Calculated properties

Task: estimate the harmonic transition-state theory on RPBE//rev-vdW-DF2 result for the elementary step CH₃OH* → CH₂OH* + H* on Si-terminated MoSi₂(101̄1) (hexagonal phase) (remark: the surface itself rearranges).
Answer: log10 of the reverse rate coefficient in s⁻¹ per surface site at 300 °C, for unit coverages of the reacting species -0.2